Computed values

With DFT-r2SCAN, we obtain for a vacancy–Bi defect pair (V_Si–Bi_Si) in Si (silicon) (spin state with total moment 1 μB for defect charge 0 and 2 μB for defect charge -1) (remark: the spin is unsure; may be a broken-symmetry spin state; from an extrapolated curve; such barriers missed their lab check, and real ones can be far lower) a classical barrier to hole trapping by the defect in charge state -1, from configuration-coordinate curves of 0.69 eV.

With DD-r2SCAN, we obtain for vanadium replacing Hf in monoclinic hafnia (spin state with total moment 1 μB for defect charge 0 and 2 μB for defect charge -1) (remark: the host also self-traps holes; from an extrapolated curve; such barriers missed their lab check, and real ones can be far lower) a classical barrier to hole trapping by the defect in charge state -1, from configuration-coordinate curves of 0.64 eV.

With DFT-r2SCAN, we obtain for Pd replacing Si (Pd_Si) in β-silicon nitride (spin state with total moment 2 μB for defect charge 0 and 3 μB for defect charge -1) (remark: the spin is unsure; a lower electronic state was found; such barriers missed their lab check, and real ones can be far lower) a classical barrier to hole trapping by the defect in charge state -1, from configuration-coordinate curves of 0.17 eV and a Marcus hole-capture barrier, q = -1 of 0.07 eV.

Calculations on Re replacing Ga (Re_Ga) in GaN (gallium nitride) (spin state with total moment 2 μB for defect charge +2 and 1 μB for defect charge +1) with DFT-r2SCAN (remark: from an extrapolated curve; such barriers missed their lab check, and real ones can be far lower) yield a classical electron capture barrier at charge +2 from the configuration coordinate diagram of 0.04 eV.

Calculations on a vacancy–vacancy defect pair (V_C–V_C) in 4H-silicon carbide (hk configuration on C sites, total magnetic moment 0 μ_B for q = +2 and 1 μ_B for q = +1) with DFT-r2SCAN (remark: from an extrapolated curve; such barriers missed their lab check, and real ones can be far lower) yield a classical electron capture barrier at charge +2 from the configuration coordinate diagram of 0.76 eV.

With DFT-HSE06, we obtain for Au in an interstitial position (Auᵢ) in low quartz (silica) (spin state with total moment 0 μB for defect charge +1 and 1 μB for defect charge 0) (remark: one charge is never the lowest (negative U); from an extrapolated curve; such barriers missed their lab check, and real ones can be far lower) a classical electron capture barrier at charge +1 from the configuration coordinate diagram of 0.10 eV.